We ran rev-vdW-DF2 on the band of the antisymmetric C-H stretch of CH3 bonded to Al (4 modes per cell) at the reacting site after the step Hf-O-H* + AlMe3 → Hf-O-AlMe2* + CH4 (earlier: HfCl4 binds at O-H and loses Cl as HCl, then H2O replaces the grafted group's Cl with OH, releasing HCl (three times)) on α-cristobalite SiO2(101) surface with 4.9 single silanol groups per nm² (cell area 1.6 nm²) (remark: such values missed their lab check in r2SCAN+rVV10; the product may have lower forms) and found that its intensity-weighted average harmonic wavenumber is 2991 cm^-1.
We ran r²SCAN+rVV10 on the band of the C-H stretch of CH bonded to two C (5 modes per cell) at the reacting site after the step N-H* + SiPh(OMe)3 → N-SiPh(OMe)2* + MeOH on NH2/NH-terminated β-Si3N4(0001) (6.0 NH2 nm⁻², 6.0 NH nm⁻²) (cell area 1.5 nm²) (remark: such values missed their lab check in r2SCAN+rVV10; the product may have lower forms) and found that its intensity-weighted average harmonic wavenumber is 3160 cm^-1, its Morse-corrected vibrational frequency is 3034 cm^-1 and its harmonic frequency with H replaced by D is 2340 cm^-1.